Within r²SCAN, Ga2ZnIr4Ni (No. 123) is found to have a volume of 13.4 Å³/atom.
Within r²SCAN, In5Ni2Y4 (No. 10) is found to have a volume of 23.4 Å³/atom.
KS6Br (P-1) was studied in r²SCAN+rVV10, where its volume equals 28.5 Å³/atom.
Within r²SCAN, Ba6Si5N2 (No. 59) is found to have a volume of 28.6 Å³/atom.
CuCaSi2 (No. 11) was studied in r²SCAN, where its volume equals 17.6 Å³/atom.
Within r²SCAN+U, In2CuF8 (No. 12) is found to have a volume of 12.6 Å³/atom.
Within r²SCAN+U, VSnTlF6 (No. 1) is found to have a volume of 16.5 Å³/atom.
RbPdInF6 (C2) was studied in r²SCAN, where its volume equals 19.0 Å³/atom.
ReCaN3 (No. 15) was studied in r²SCAN, where its volume equals 15.5 Å³/atom.
Zn5AuPd6 (No. 71) was studied in r²SCAN, where its volume equals 14.3 Å³/atom.
Within r²SCAN, Bi2Au9La (No. 166) is found to have a volume of 21.3 Å³/atom.
Within r²SCAN, Cu9PdNi2 (No. 123) is found to have a volume of 11.6 Å³/atom.
ZnAg8Mg2 (No. 44) was studied in r²SCAN, where its volume equals 17.7 Å³/atom.
UPb3Na2Te6 (No. 12) was studied in r²SCAN+rVV10, where its volume equals 33.1 Å³/atom.
Pt2Mg2Ge (No. 15) was studied in r²SCAN, where its volume equals 17.4 Å³/atom.
PdZr2Ge2 (No. 127) was studied in r²SCAN, where its volume equals 17.9 Å³/atom.
Within r²SCAN, SnMg4S6 (No. 9) is found to have a volume of 23.2 Å³/atom.
Ni6VSb (No. 123) was studied in r²SCAN, where its volume equals 11.8 Å³/atom.
Within r²SCAN, La2CuAu3Si4 (P-4m2) is found to have a volume of 19.1 Å³/atom.
IrP3O9 (No. 9) was studied in r²SCAN, where its volume equals 12.3 Å³/atom.
AlRhCa (No. 57) was studied in r²SCAN, where its volume equals 20.2 Å³/atom.
AgSb2 (P21/c) was studied in r²SCAN+rVV10, where its volume equals 29.2 Å³/atom.
Within r²SCAN, BaPd6As2 (P4/mmm) is found to have a volume of 19.1 Å³/atom.
Within r²SCAN+rVV10, MnNb3Se8 (P-6m2) is found to have a volume of 22.0 Å³/atom.